Simulation summary

monoclinic NiW₂TiSi₄ (space group Pm), -1.2% [010] uniaxial strain
functional: PBEsol
theoretical band gap: 0.00 eV